Calculations on chlorine incorporated on the oxygen sublattice adjacent to gallium incorporated on the zirconium sublattice in baddeleyite (ZrO₂) with r²SCAN yield an association energy ((Cl_{O}-Ga_{Zr}) (q = 0) formed from Cl_{O} (q = +1) + Ga_{Zr} (q = -1), energy cost of separating the pair) of 1.47 eV and an association energy ((Cl_{O}-Ga_{Zr}) (q = -2) formed from Cl_{O} (q = -1) + Ga_{Zr} (q = -1), energy cost of separating the pair) of 1.33 eV.